First-principles data

[GAM] GaZn3AgS5 in P1, #1, Tl_Zn center (site 4 of 6), 1 in 12: net spin magnetic moment per cell = 0.998 Bohr magnetons, maximum local spin moment = 0.236 Bohr magnetons
[PBEsol+DMFT] Pd2Se3 in R-3c, #167: largest screened d-shell local moment in the paramagnetic phase = 0.049 Bohr magnetons, largest instantaneous d-shell moment m_inst = 0.938 Bohr magnetons, mass enhancement m*/m = 1.059